Calculated properties

the spin-polarised Bethe-Salpeter equation (on G0W0's levels from HSE06) predicts that CaCu3Sn4O12 in Im-3, #204 has an energy of the lowest d-d exciton by the Bethe-Salpeter equation of 1.40 eV.

the spin-polarised Bethe-Salpeter equation (on G0W0's levels from HSE06) gives TiV2O4 in Fd-3m, #227 an energy of the lowest d-d exciton by the Bethe-Salpeter equation of 1.15 eV.